With DFT (r2SCAN), we obtain for LiSrGe2 (Pnma) a mean net atomic charge of Li from Bader analysis of 0.85 e, a mean net atomic charge of Sr from Bader analysis of 1.38 e and a mean net atomic charge of Ge from Bader analysis of -1.12 e.
With DFT (r2SCAN), we obtain for Nd2Ir2O7 pyrochlore a mean net atomic charge of Nd from Bader analysis of 2.23 e, a mean net atomic charge of Ir from Bader analysis of 1.78 e and a mean net atomic charge of O from Bader analysis of -1.15 e.
With DFT (r2SCAN), we obtain for Pt8In2Sb (P4/mmm) a mean net atomic charge of Pt from Bader analysis of -0.41 e, a mean net atomic charge of In from Bader analysis of 1.16 e and a mean net atomic charge of Sb from Bader analysis of 0.94 e.
Calculations on CaRuSb2 (P4/nmm) with DFT (r2SCAN) yield a mean net atomic charge of Ca from Bader analysis of 1.42 e, a mean net atomic charge of Ru from Bader analysis of -0.59 e and a mean net atomic charge of Sb from Bader analysis of -0.41 e.
With DFT (r2SCAN), we obtain for Y8GeSe3S4 (R-3m) a mean net atomic charge of Y from Bader analysis of 1.73 e, a mean net atomic charge of Ge from Bader analysis of -2.18 e, a mean net atomic charge of Se from Bader analysis of -1.56 e and a mean net atomic charge of S from Bader analysis of -1.73 e.
With DFT (r2SCAN), we obtain for YTiSb (I4/mmm) a mean net atomic charge of Y from Bader analysis of 1.50 e, a mean net atomic charge of Ti from Bader analysis of 0.61 e and a mean net atomic charge of Sb from Bader analysis of -2.10 e.
With r²SCAN+rVV10, we obtain for CsIn2AcI6 (R3) a mean net atomic charge of Cs from Bader analysis of 0.84 e, a mean net atomic charge of In from Bader analysis of 0.64 e, a mean net atomic charge of Ac from Bader analysis of 2.04 e and a mean net atomic charge of I from Bader analysis of -0.70 e.
Calculations on Rb2Ag2SnTe4 (Fmm2) with r²SCAN+rVV10 yield a mean net atomic charge of Rb from Bader analysis of 0.78 e, a mean net atomic charge of Ag from Bader analysis of 0.12 e, a mean net atomic charge of Sn from Bader analysis of 0.80 e and a mean net atomic charge of Te from Bader analysis of -0.65 e.
With DFT (r2SCAN), we obtain for ordered Mg3In0.25Ga0.75 (P4/mmm) a mean net atomic charge of Mg from Bader analysis of 1.16 e, a mean net atomic charge of In from Bader analysis of -3.22 e and a mean net atomic charge of Ga from Bader analysis of -3.58 e.
With DFT (r2SCAN), we obtain for CaIn2ZrO6 (R3) a mean net atomic charge of Ca from Bader analysis of 1.60 e, a mean net atomic charge of In from Bader analysis of 1.94 e, a mean net atomic charge of Zr from Bader analysis of 2.66 e and a mean net atomic charge of O from Bader analysis of -1.36 e.
Calculations on KPuVBr6 (P-31c) with r²SCAN+U yield a mean net atomic charge of K from Bader analysis of 0.87 e, a mean net atomic charge of Pu from Bader analysis of 1.95 e, a mean net atomic charge of V from Bader analysis of 1.37 e and a mean net atomic charge of Br from Bader analysis of -0.70 e.
With DFT (r2SCAN), we obtain for Mg2Co3Ge (P63/mmc) a mean net atomic charge of Mg from Bader analysis of 1.59 e, a mean net atomic charge of Co from Bader analysis of -0.75 e and a mean net atomic charge of Ge from Bader analysis of -0.94 e.
Calculations on V5Ru2Rh (I4/mmm) with DFT (r2SCAN) yield a mean net atomic charge of V from Bader analysis of 0.82 e, a mean net atomic charge of Ru from Bader analysis of -1.36 e and a mean net atomic charge of Rh from Bader analysis of -1.40 e.
Calculations on Y5P4O (I4) with DFT (r2SCAN) yield a mean net atomic charge of Y from Bader analysis of 1.85 e, a mean net atomic charge of P from Bader analysis of -1.93 e and a mean net atomic charge of O from Bader analysis of -1.51 e.
Calculations on MnBr2Cl (Pnna) with r²SCAN+U+rVV10 yield a mean net atomic charge of Mn from Bader analysis of 1.47 e, a mean net atomic charge of Br from Bader analysis of -0.43 e and a mean net atomic charge of Cl from Bader analysis of -0.62 e.
With DFT (r2SCAN), we obtain for Ag3NbS4 (Pmn21) a mean net atomic charge of Ag from Bader analysis of 0.48 e, a mean net atomic charge of Nb from Bader analysis of 1.92 e and a mean net atomic charge of S from Bader analysis of -0.84 e.